Computed values

Task: estimate the vdW-DF result for the (0001) face of Sr3MnN3 (P63/m) (5.2 Å film) (remark: doubtful: it includes the strain energy of another functional's geometry).
Answer: surface energy 0.75 J/m²

Task: estimate the DFT (PBEsol) result for the (100) surface of Ag2GaBO4 (I-4) (9.7 Å film).
Answer: surface energy 1.12 J/m²

In the lab, SiO2 (phase not stated) shows a mean surface energy of 0.287 J/m² (surface free energy in vacuo).
Task: estimate the DFT (PBEsol) result for the (100) face of rutile-type silica (4.2 Å film).
Answer: surface energy 1.25 J/m²

Q: What does HSE06 hybrid DFT give for the (100) face of Sc2Mn2CSi2 (I4/mmm) (9.4 Å film) (remark: doubtful: it includes the strain energy of another functional's geometry)?
A: The surface energy is 2.12 J/m².

Task: estimate the DFT (PBEsol) result for the (110) face of LiPdH (P4/mmm) (9.7 Å film).
Answer: surface energy 1.10 J/m²

Q: What does MACE-MPA-0 (machine-learned potential) give for the (10-10) surface of CuPd6AuSn4 (P-3m1) (3.9 Å film)?
A: The surface energy is 0.82 J/m².

Task: estimate the DFT (PBEsol) result for the (001) face of SbAlTe3 (P-1) (21.5 Å film).
Answer: surface energy 0.16 J/m²

Q: What does SevenNet-0 (machine-learned potential) give for the (10-10) face of La3IrNi2Zn3 (P-62m) (6.2 Å film)?
A: The surface energy is 0.80 J/m².

Q: What does r2SCAN meta-GGA give for the (010) face of MgCdSSe (Pm) (10.4 Å film)?
A: The surface energy is 0.50 J/m².

Q: What does DFT (PBEsol) give for the (110) face of LaTa2Fe3 (P4/mmm) (8.6 Å film)?
A: The surface energy is 1.99 J/m².

Q: What does r2SCAN meta-GGA give for the (110) face of Pd4Cu5 (I4/mmm) (11.3 Å film)?
A: The surface energy is 1.71 J/m².

Task: estimate the DFT-LDA result for the (100) face of Cs2HgSnTe4 (I-42m) (13.5 Å film) (remark: doubtful: it includes the strain energy of another functional's geometry).
Answer: surface energy 0.26 J/m²

Q: What does r2SCAN+rVV10 give for the (101) face of TiVGe (P4/nmm) (9.5 Å film)?
A: The surface energy is 3.05 J/m².

Q: What does PET-OMat-S (machine-learned potential) give for the (110) face of Sc3PdAg2 (P4/mmm) (9.4 Å film)?
A: The surface energy is 1.02 J/m².

Task: estimate the HSE06 hybrid DFT result for the (010) surface of Ag2HgSiSe3Te (Cm) (16.7 Å film).
Answer: surface energy 0.21 J/m²

Task: estimate the PET-OMAD-S (machine-learned potential) result for the (010) surface of Rb2AgTaS4 (Fddd) (6.8 Å film).
Answer: surface energy 0.18 J/m²

Task: estimate the AM05 result for the (001) surface of MgRuO4 (P2/c) (10.1 Å film).
Answer: surface energy 1.18 J/m²

Q: What does HSE06 hybrid DFT give for the (11-20) face of Sc2Zr3Zn2 (R3m) (9.5 Å film) (remark: doubtful: it includes the strain energy of another functional's geometry)?
A: The surface energy is 1.57 J/m².

Task: estimate the EAM (force field) result for the (110) face of PtNiAl2 (Fm-3m) (10.5 Å film).
Answer: surface energy 1.31 J/m²

Q: What does DFT-LDA give for the (010) face of AgSbSe (Pnma) (4.3 Å film) (remark: doubtful: it includes the strain energy of another functional's geometry)?
A: The surface energy is 0.45 J/m².

Task: estimate the r2SCAN meta-GGA result for the (110) face of FePt4Zn (P4/mmm) (7.7 Å film) (remark: doubtful: it includes the strain energy of another functional's geometry).
Answer: surface energy 2.03 J/m²

Q: What does r2SCAN meta-GGA give for the (100) face of MnCoSn4 (I422) (12.9 Å film) (remark: doubtful)?
A: The surface energy is 0.72 J/m².

Task: estimate the r2SCAN+SOC result for the (001) surface of Ba2Ca3Ag2 (C2/m) (8.8 Å film).
Answer: surface energy 0.49 J/m²

Task: estimate the PET-OMat-S (machine-learned potential) result for the (001) face of Pd2Ag5 (C2/c) (11.0 Å film).
Answer: surface energy 1.09 J/m²

Q: What does r2SCAN meta-GGA give for the (110) face of La5Ga2 (Ibam) (14.0 Å film)?
A: The surface energy is 0.81 J/m².

Q: What does HISS give for the (10-11) face of Mn3Ge (P63/mmc) (9.0 Å film) (remark: doubtful: it includes the strain energy of another functional's geometry)?
A: The surface energy is 1.51 J/m².

Q: What does HSEsol give for the (101) face of RuNi8 (I4/mmm) (12.7 Å film) (remark: doubtful: it includes the strain energy of another functional's geometry)?
A: The surface energy is 2.27 J/m².

Task: estimate the r2SCAN meta-GGA result for the (001) face of YScN2 (I41/amd) (7.0 Å film).
Answer: surface energy 1.18 J/m²

Q: What does DFT-LDA give for the (001) face of LaBiO4 (C2/c) (4.1 Å film) (remark: doubtful: it includes the strain energy of another functional's geometry)?
A: The surface energy is 0.75 J/m².

Q: What does HSE06 hybrid DFT give for the (100) face of RbK2OsO4 (I-4m2) (15.8 Å film) (remark: doubtful: it includes the strain energy of another functional's geometry)?
A: The surface energy is 0.21 J/m².

Q: What does DFT (PBEsol) give for the (001) face of RuZnO4 (P2/c) (5.0 Å film)?
A: The surface energy is 0.86 J/m².

Q: What does r2SCAN+D3(BJ)+SOC give for the (010) face of Mg4La2PtPd (Amm2) (8.5 Å film) (remark: doubtful: it includes the strain energy of another functional's geometry)?
A: The surface energy is 1.22 J/m².